Simulation summary

Hg on Si's site in alpha-quartz SiO2 (space group P3221) (in its lowest form at each charge) was studied in HSE06 hybrid DFT (remark: it may have changed its form; not checked against measurements), where its change in formation energy at +2% biaxial strain in the (001) plane (charge -2, Fermi level at the valence band top) equals -305 meV.

Within HSE06 hybrid DFT, Si on C's site in 4H-SiC (space group P63mc) (in its lowest form at each charge) (remark: it may have changed its form; not checked against measurements) is found to have a change in formation energy at +2% biaxial strain in the (001) plane (charge +1, Fermi level at the valence band top) of -668 meV.

Titanium-site nickel (NiTi) in rock salt titanium(III) nitride was studied in DFT (PBEsol) (remark: it may have changed its form; not checked against measurements), where its change in formation energy at +2% biaxial strain in the (001) plane equals -123 meV.

Within HSE06 hybrid DFT, oxygen-site fluorine (FO) in HfZrO4 (hafnium zirconate) (space group Pc) (ordered phase of the alloy, minimum-energy defect configuration at each q) (remark: it may have changed its form; not checked against measurements) is found to have a change in formation energy at +2% biaxial strain in the (001) plane (charge -1, Fermi level at the valence band top) of -91 meV.